Task: estimate the r2SCAN meta-GGA result for potassium lutetium bromide (K3LuBr6) (C2/m, monoclinic) (remark: doubtful: two programs disagree under PBEsol).
Answer: calculated smallest direct gap 5.080 eV

Q: What does HSE06 hybrid DFT give for scandium indium gallium nitride (ScInGaN3) (P3m1, trigonal) (+0.75% uniaxial strain along [0001])?
A: The calculated smallest direct gap is 2.815 eV.